1. ordered FeTe1.5Se0.5 (R-3, rhombohedral): r²SCAN energy of formation -0.05 eV/atom
2. Mn2S7 (C2, monoclinic): GGA-PBE energy of formation -0.36 eV/atom
3. Li2NiMnO4 (P2): r2SCAN+U energy of formation -1.92 eV/atom
4. potassium iodide (P63/mmc, hexagonal): r²SCAN energy of formation -1.64 eV/atom; vs measured: KI (Fm-3m): formation enthalpy -327.65 kJ/mol (298 K)
5. Li4AgI5 (I4/m): HSEsol energy of formation -1.14 eV/atom
6. Lu3ZnP3S (R3m, rhombohedral): r2SCAN+rVV10 energy of formation -1.60 eV/atom
7. CsNi3F12 (P-3, trigonal): r2SCAN+U energy of formation -1.81 eV/atom
8. Co2Fe3Cl14 (P1, triclinic): r2SCAN+rVV10 energy of formation -1.06 eV/atom
9. Y2Rh2Sn (P4/mbm): GGA-PBE energy of formation -0.80 eV/atom
10. As2P2Te (P212121): r²SCAN energy of formation 0.04 eV/atom
11. Ba2Be3O5 (P-3c1, trigonal): r²SCAN energy of formation -2.91 eV/atom
12. CoNiAl2 (P4/mmm, tetragonal): r²SCAN energy of formation -0.61 eV/atom